Computed values

Compound & Space group & System & Theory & Remark & Surface energy [J/m2] \\
\hline
CaNd2ZrN4 & Fmm2 & (010) surface & r2SCAN & - & 1.03 \\
SrHg2In2 & I4/mmm & (103) surface & r2SCAN & - & 0.66 \\
Ag₂BeGeSe₄(110) surface & I-4 & - & r2SCAN & - & 0.55 \\
Ac5Pd2O12 & C2/m & (11-2) surface & r2SCAN & - & 0.74 \\
Ru₂Si(210) surface & Pnma & - & r2SCAN+rVV10 & - & 2.61 \\
CHgNbZr(0001) surface & P6₃mc & - & r2SCAN & - & 1.49 \\
NbO2F & Cc & (110) surface & r2SCAN & - & 0.76 \\
Hf3Si2 & P4/mbm & (310) surface & r2SCAN & - & 2.29 \\
InPd₂Sm₂(211) surface & P4/mbm & - & r2SCAN & - & 1.10 \\
MgMoN₂(0001) surface & P6₃/mmc & - & r2SCAN & may be polar & 3.79 \\
F₄Li₂Zn(11-1) surface & C2/m & - & r2SCAN & - & 0.45 \\
CdMgS₄Zn₂(001) surface & I-4 & - & r2SCAN & - & 0.73 \\